Formula, Space group, Case, Theory, Remark, Result
α-cristobalite SiO2(101) with 4.9 single silanols per nm², -, "band of the C-H stretch of CH3 bonded to N (the lower in wavenumber of 2 such; one mode per cell) at the reacting site after the step La-O-H* + Hf(NMe2)4 → La-O-Hf(NMe2)3* + HNMe2 (earlier: LaCp3 binds at O-H and loses Cp as CpH, then H2O replaces the grafted group's Cp with OH, releasing CpH (twice)), 1.6 nm² cell", DFT-PBEsol, "such values missed their lab check in r2SCAN+rVV10; another conformer than in r2SCAN+rVV10; other bonds also changed, which the equation doesn't show; the product may have lower forms", harmonic frequency 2835 cm^-1
β-Si3N4(0001) with surface densities of 6.0 nm⁻² for NH2 and 6.0 nm⁻² for NH, -, "band of the antisymmetric N-H stretch of weakly hydrogen-bonded NH2 bonded to Hf and Si (one mode per cell) at the reacting site after the step N-H* + HfCl4 → N-HfCl3* + HCl, slab model with a cell area of 1.5 nm²", r2SCAN+rVV10, such values missed their lab check in r2SCAN+rVV10; the product may have lower forms, harmonic frequency 3559 cm^-1; harmonic wavenumber ν̃ of the deuterated analogue (D instead of H) 2623 cm^-1
bare (110)-oriented Mo, -, "band of the umbrella of CH3 bonded to Al and Mo (one mode per cell) at the reacting site after the step AlMe3 → AlMe2* + Me*, slab model with a cell area of 1.1 nm²", rev-vdW-DF2, such values missed their lab check in r2SCAN+rVV10; the product may have lower forms, harmonic frequency 1191 cm^-1
a-InGaZnO4 (6.9 OH/nm²), -, "loss peak (mostly the Si-H stretch of SiH2 bonded to N and O; the higher in wavenumber of 2 such) in the infrared difference spectrum (after less before, reacting groups only, field normal to the surface, 20 cm-1 line width) of the step O-H* + O-SiH2(NHtBu)* → (O)2SiH2* + tBuNH2 (earlier: SiH2(NHtBu)2 binds at O-H and loses NHtBu as tBuNH2), slab model with a cell area of 1.2 nm²", r2SCAN+rVV10, "such values missed their lab check in r2SCAN+rVV10; one small patch, and a learned potential made the glass; the product may have lower forms", harmonic frequency 2243 cm^-1
"SH/H-terminated Ge(100)-(2×1) (one of each per dimer, all SH on the same side of the dimer row)", -, "band of the S-H stretch of SH bonded to Ge (one mode per cell) at the reacting site before the step S-H* + HfCl4 → S-HfCl3* + HCl, slab model with a cell area of 1.3 nm²", DFT-PBEsol, -, harmonic frequency 2580 cm^-1
hydroxylated monoclinic HfO2(-111) slab carrying 2.3 bridging and 2.3 terminal OH groups per square nanometer, -, "band of the bend of OH bonded to Al and Hf (mixed with the Al-C stretch of CH2 bonded to Al and C; the lower in wavenumber of 2 such; one mode per cell) at the reacting site after the step O-H* + AlEt3 → O-AlEt2* + C2H6, slab model with a cell area of 1.3 nm²", rev-vdW-DF2, such values missed their lab check in r2SCAN+rVV10; the product may have lower forms, harmonic frequency 567 cm^-1
2H-MoS2, -, "F-O pair (FS–OS), 2H polytype, at the measured lattice, charge -1, Cs symmetry, local vibrational mode: the 3rd highest of 4", RPBE, may lie within the host's longitudinal optical band, harmonic vibrational frequency 475 cm^-1
3C-GaP, -, "O-O pair (OP–OP), charge +2, C2v symmetry, local vibrational mode: the highest of 6 found about its light atoms, shared by the defect's O and O", HSE06 at r2SCAN's lattice, -, "ω_harm (64-site cell, 1 k-point) 460 cm^-1"
clean Si(001)-2×1, -, "band of the rock of BH2 bonded to C and Si (mixed with the antisymmetric Si-C stretch of C bonded to B and three Si; one mode per cell) at the reacting site after the step BH3(g) → BH2* + H* (at the two atoms of one dimer (bare Si and bare C)), 2.4 nm² cell", rev-vdW-DF2, the product may have lower forms, harmonic frequency 870 cm^-1
hydroxyl-terminated α-Al2O3(0001) (15.3 μ-OH/nm²), -, "band of the torsion of CH3 bonded to Si (mixed with the skeletal bend at OH bonded to two Al; 3 modes per cell) at the reacting site before the step O-SiMe3* + ZnEt2 → O-ZnEt* + SiMe3Et (earlier: SiMe3(NMe2) binds at O-H and loses NMe2 as HNMe2), slab model with a cell area of 1.4 nm²", rev-vdW-DF2, "such values missed their lab check in r2SCAN+rVV10; less sure, as it couples to atoms that were held", intensity-weighted harmonic frequency ΣI_iω_i/ΣI_i 323 cm^-1
tetragonal SrTiO3, "I4/mcm, tetragonal", "Mg-H pair (Mg_Ti–H_i), charge -1, Cs symmetry, local vibrational mode: the 2nd highest of 3, a bend or wag of H across its bond to O", DFT (r2SCAN), the perfect host has unstable modes in r2SCAN, harmonic vibrational frequency 987 cm^-1; harmonic frequency with ²⁶Mg replacing ²⁴Mg at the defect's Mg site 986 cm^-1
2H-WSe2, P63/mmc, "N on Se's site next to a vacancy of Se, 2H polytype, at the measured lattice, charge +1, C3v symmetry, local vibrational mode: the highest of 2, 2-fold degenerate", DFT (r2SCAN), -, harmonic vibrational frequency 722 cm^-1; harmonic mode frequency computed with fewer finite displacements for comparison across exchange-correlation functionals 724 cm^-1; harmonic vibrational frequency with the defect's ¹⁴N replaced by ¹⁵N 698 cm^-1
"Ru(0001), with a quarter layer of O in hcp hollows (2×2)", -, "band of the symmetric C-H stretch of CH3 bonded to Pt (2 modes per cell) at the reacting site after the step Pt(MeCp)Me3 → Pt(MeCp)Me2* + Me*, 1.0 nm² cell", r2SCAN+rVV10, such values missed their lab check in r2SCAN+rVV10; the product may have lower forms, intensity-weighted harmonic frequency ΣI_iω_i/ΣI_i 2999 cm^-1; anharmonic frequency (Morse estimate) 2866 cm^-1; harmonic wavenumber ν̃ of the deuterated analogue (D instead of H) 2145 cm^-1
wurtzite GaN, P63mc, "B on Ga's site next to Be on Ga's site, charge 0, Cs symmetry, local vibrational mode: the 11th highest of 11, in a phonon gap", DFT (r2SCAN), "its lab check passed, but had no case like this", harmonic vibrational frequency 359 cm^-1; ω_harm (defect B: ¹¹B → ¹⁰B) 361 cm^-1; mode wavenumber in the harmonic approximation (one N 1.60 Å from the defect's B labelled as ¹⁵N rather than ¹⁴N) 353 cm^-1
bare (111)-oriented Ir, -, "band of the Ir-O stretch of O bonded to Ir and Ru (2 modes per cell) at the reacting site after the step RuO4 → RuO3* + O*, slab model with a cell area of 1.0 nm²", r2SCAN+rVV10, such values missed their lab check in r2SCAN+rVV10; the product may have lower forms, intensity-weighted harmonic frequency ΣI_iω_i/ΣI_i 481 cm^-1
GaAs(110) fully covered with Ga–OH and As–H groups (one adsorbate per top-layer Ga or As), -, "band of the O-H stretch of OH bonded to Ga (2 modes per cell) at the reacting site after the step O-H* + MoO2Cl2 → O-MoO2Cl* + HCl, slab model with a cell area of 1.4 nm²", rev-vdW-DF2, the product may have lower forms, intensity-weighted harmonic frequency ΣI_iω_i/ΣI_i 3653 cm^-1